{"compound": "ordered Al₀.₄Ga₀.₆As", "space_group": "Imm2", "method": "PBEsol", "formation energy per atom [eV atom⁻¹]": -0.36}
{"compound": "V₄ZnC₂As", "space_group": "P-6m2", "system": "+0.75% uniaxial strain parallel to [11-20]", "method": "r2SCAN", "average volume per atom [A^3/atom]": 11.9}
{"compound": "BiBr2I", "space_group": "C2/m", "method": "vdW-DF", "remark": "doubtful", "harmonic mean of the directional hole effective masses [m_0]": 1.981}
{"compound": "Ca2Pt2Zn", "space_group": "Immm", "method": "vdW-DF3-opt2", "density of electronic states g(E) within roughly 0.2 eV on either side of the Fermi level [states/eV per atom]": 0.401}
{"compound": "AuZn₂Ga", "space_group": "P4/mmm", "method": "PBEsol", "average volume per atom [A^3/atom]": 15.6}
{"compound": "Ba2Mn3Sb2O2", "space_group": "I4/mmm", "method": "PET-OMat-S (machine-learned potential)", "remark": "doubtful: it relaxed to a cell whose proportions differ from the given one's by over 8%", "bulk elastic modulus [GPa]": 50}
{"compound": "Cs₂KMoBr₆", "space_group": "Fm-3m", "method": "PBEsol", "harmonic mean of the directional hole effective masses [m_0]": 2.423, "GH [GPa]": 6.48, "E_Hill [GPa]": 17.25, "single-crystal elastic constant C11 [GPa]": 41.29, "single-crystal elastic constant C12 [GPa]": 4.96, "single-crystal elastic constant C44 [GPa]": 2.69}
{"compound": "Co3Si", "space_group": "Pm-3m", "method": "LDA", "net spin moment [Bohr magnetons per atom]": 0.30}
{"compound": "C₁₈H₄I₄N₄S₄", "space_group": "P-1", "system": "under 2 GPa", "method": "LDA", "harmonic mean of the directional hole effective masses [m_0]": 2.063}
{"compound": "monoclinic BaBiO₃", "space_group": "C2/m", "system": "-3% uniaxial strain parallel to [001]", "method": "r2SCAN", "total energy per atom referenced to zero strain [meV/atom]": 7.386, "σ_uniaxial (tensile > 0) [GPa]": -4.666}
{"compound": "Na2PdS2", "space_group": "Cmc21", "method": "PBEsol", "bulk elastic modulus [GPa]": 42}
{"compound": "PdPt₃Ge₈", "space_group": "Pm-3m", "method": "AM05", "calculated VBM–CBM gap [eV]": 0.00}